Calculated properties

Q: What does MACE-MPA-0 (machine-learned potential) give for Sc5GeSeS4 [C2/m, monoclinic] (+1.2% biaxial strain parallel to (010))?
A: The V/N is 20.6 Å³/atom.

Task: estimate the r2SCAN meta-GGA result for UPdSb2 [P4/nmm].
Answer: V/N 23.3 Å³/atom